Simulation summary

[r2SCAN] o-HfO2 (#29), C_O–C_O pair, charge +1, at a 4-fold site of O, C1 symmetry, atom: one of the defect's two C, with 1 C, 4 Hf and 2 O as neighbours: Einstein frequency along the stiffest axis (all other atoms fixed) = 1145 cm⁻¹, ν̃_E (intermediate-stiffness axis, all other atoms fixed) = 671 cm⁻¹, lowest vibrational wavenumber from the single-atom partial Hessian (all other atoms frozen) = 377 cm⁻¹
[r2SCAN] 4H-SiC (P63mc), B on C's site next to B on Si's site, 4H polytype, charge 0, Cs symmetry, atom: the defect's B nearest to C, with 3 C as neighbours: Einstein frequency along the stiffest axis (all other atoms fixed) = 742 cm⁻¹, ν̃_E (intermediate-stiffness axis, all other atoms fixed) = 727 cm⁻¹, lowest vibrational wavenumber from the single-atom partial Hessian (all other atoms frozen) = 582 cm⁻¹